DFT results

the reaction CCHCHCHO* → CCHCCHO* + H* on Mo(321) by harmonic transition-state theory on RPBE//rev-vdW-DF2 => log10 of the forward rate coefficient in s⁻¹ at 200 °C 11.3, log10 of the forward rate coefficient in s⁻¹ at 300 °C 11.7, log10 of the forward rate coefficient in s⁻¹ at 400 °C 12.0, base-10 logarithm of the per-site reverse rate constant in s⁻¹ at 300 °C and unit coverages 4.1
reaction Al(hfac)(CH3)2* → Al(hfac)(CH3)* + CH3* on Ru(0001), hfac: hexafluoroacetylacetonate by harmonic transition-state theory on r2SCAN+rVV10//rev-vdW-DF2 (remark: the same calculation in rev-vdW-DF2 missed its lab check on barriers) => log10 of the forward rate coefficient in s⁻¹ at 200 °C 11.7, log10 of the forward rate coefficient in s⁻¹ at 300 °C 11.9, log10 of the forward rate coefficient in s⁻¹ at 400 °C 12.1, base-10 logarithm of the per-site reverse rate constant in s⁻¹ at 300 °C and unit coverages 3.7, reactive sticking coefficient at 300 °C (log10) 0.0